Simulation summary

scalar-relativistic r²SCAN run on neutral Xe atom interacting with a neutral Tl atom in vacuum, energetically lowest electronic state obtained finished: highest occupied molecular orbital energy at a separation of 0.9 Å = -2.42 eV, highest occupied molecular orbital energy at a separation of 1 Å = -2.08 eV, highest occupied molecular orbital energy at a separation of 1.1 Å = -2.22 eV, highest occupied molecular orbital energy at a separation of 1.2 Å = -2.38 eV, highest occupied molecular orbital energy at a separation of 1.3 Å = -2.51 eV, highest occupied molecular orbital energy at a separation of 1.4 Å = -2.60 eV
scalar-relativistic r²SCAN run on neutral Ge atom interacting with a neutral Tc atom in vacuum, energetically lowest electronic state obtained finished: highest occupied molecular orbital energy at a separation of 1.3 Å = -3.46 eV, highest occupied molecular orbital energy at a separation of 1.4 Å = -3.66 eV, highest occupied molecular orbital energy at a separation of 1.5 Å = -3.63 eV, highest occupied molecular orbital energy at a separation of 1.6 Å = -4.28 eV, highest occupied molecular orbital energy at a separation of 1.8 Å = -4.59 eV, highest occupied molecular orbital energy at a separation of 2 Å = -4.85 eV
scalar-relativistic r²SCAN run on neutral Kr atom interacting with a neutral W atom in vacuum, energetically lowest electronic state obtained finished: highest occupied molecular orbital energy at a separation of 2.4 Å = -3.33 eV, highest occupied molecular orbital energy at a separation of 2.6 Å = -3.56 eV, highest occupied molecular orbital energy at a separation of 2.8 Å = -3.77 eV, highest occupied molecular orbital energy at a separation of 3 Å = -3.93 eV, highest occupied molecular orbital energy at a separation of 3.25 Å = -4.08 eV
scalar-relativistic r²SCAN run on an isolated pair of neutral Rb and Tl atoms, lowest electronic state found finished: highest occupied molecular orbital energy at a separation of 0.8 Å = -3.50 eV, highest occupied molecular orbital energy at a separation of 0.9 Å = -3.39 eV, highest occupied molecular orbital energy at a separation of 1 Å = -3.41 eV, highest occupied molecular orbital energy at a separation of 1.1 Å = -3.45 eV, highest occupied molecular orbital energy at a separation of 1.2 Å = -3.46 eV, highest occupied molecular orbital energy at a separation of 1.3 Å = -3.41 eV